Simulation summary

* Ga₃AsSb₂ (P3m1, trigonal), (11-20) slab, 4.3 Å thick film: r2SCAN+D4 (remark: doubtful: it includes the strain energy of another functional's geometry) surface energy 0.54 J/m2
* intermetallic Li₂Mg₄CoAu (R-3m, rhombohedral), (11-20) slab, 11.3 Å thick film: rev-vdW-DF2 (remark: doubtful: it includes the strain energy of another functional's geometry) surface energy 1.03 J/m2
* Sc3RuC4 (Immm), (100) surface, 4.9 Å film: r²SCAN surface energy 2.35 J/m2
* Cu3Se2 (P-421m), (100) surface, 6.2 Å film: vdW-DF2 (remark: doubtful: it includes the strain energy of another functional's geometry) surface energy 0.79 J/m2
* D022 TiAl3 (I4/mmm), (100) surface, 3.8 Å film: EAM (force field) surface energy 1.10 J/m2
* intermetallic WCu₅ (P6₃22, hexagonal), (10-10) slab, 3.9 Å thick film: GGA-PBEsol surface energy 2.07 J/m2
* In2O3 (C2/m), (100) surface, 11.6 Å film: GGA-PBE (remark: doubtful: it includes the strain energy of another functional's geometry) surface energy 0.65 J/m2
* ordered Cd₀.₅Hg₀.₅Se (P3m1, trigonal), (11-20) slab, 6.6 Å thick film: LDA (remark: doubtful: it includes the strain energy of another functional's geometry) surface energy 0.33 J/m2
* PtCuAl2 (P21), (100) surface, 9.5 Å film: GGA-PBEsol surface energy 1.86 J/m2
* intermetallic AuCuSn₂ (P-3m1, trigonal), (10-10) slab, 7.3 Å thick film: RPBE surface energy 0.65 J/m2
* InBNP (P3m1), (11-20) surface, 6.8 Å film: r²SCAN surface energy 0.76 J/m2
* copper indium telluride (I-42d, tetragonal), (110) slab, 8.9 Å thick film: GGA-PBEsol (remark: doubtful: it includes the strain energy of another functional's geometry) surface energy 0.36 J/m2
* platinum palladium telluride PtPdTe₄ (P2₁/c, monoclinic), (001) slab, 6.6 Å thick film: GGA-PBE (remark: doubtful: it includes the strain energy of another functional's geometry) surface energy 0.08 J/m2
* calcium plumbate (Pbam, orthorhombic), (010) slab, 9.9 Å thick film: PBE+D3 (remark: doubtful: it includes the strain energy of another functional's geometry) surface energy 1.35 J/m2
* Al₂NP (P3m1, trigonal), (11-20) slab, 8.6 Å thick film: rSCAN (remark: doubtful: it includes the strain energy of another functional's geometry) surface energy 0.37 J/m2
* intermetallic CuRu₃ (Pm-3m, cubic), (111) slab, 4.3 Å thick film: GGA-PBEsol surface energy 2.01 J/m2